Simulation summary

When AgIn2Sn2 [I4/mmm] is calculated with optB88-vdW, the lowest optical phonon at the zone centre (negative if imaginary) is 26.81 cm⁻¹.
We ran PBEsol on Lu2ScAlO6 [R-3] (R-3 order with 73% unlike pairs) and found that its volume is 11 Å³/atom.